{"formula": "cubic Sc2O3", "sg": "Ia-3", "case": "F on O's site next to F on O's site, in its lowest form at each charge", "xc": "DD-r2SCAN", "remark": "the pair may not be bound; not checked against measurements", "lowest of the three principal elastic dipole components, charge +2, Fermi level pinned to the VBM (positive = lattice dilation) [eV]": 1.8, "elastic dipole tensor, middle principal component, q = +2, EF at VBM, positive if the defect expands the lattice [eV]": 3.9, "largest eigenvalue of the defect force-dipole tensor at charge +2, with the Fermi level at the valence band edge (positive when the defect expands the lattice) [eV]": 4.3}
{"formula": "rhombohedral LaAlO3", "sg": "R-3c", "case": "Ca on La's site next to Ca on La's site, in its lowest form at each charge", "xc": "HSE06 hybrid DFT", "remark": "rough, as the host's stress is far from linear; not checked against measurements", "minimum principal component of the elastic dipole tensor for q = 0 (positive = expansive) [eV]": -6.6, "intermediate principal elastic dipole component, charge 0 (sign convention: positive = expansive) [eV]": 2.2, "highest principal component of the elastic dipole tensor, P_max (charge state 0, positive for expansion of the host) [eV]": 4.4}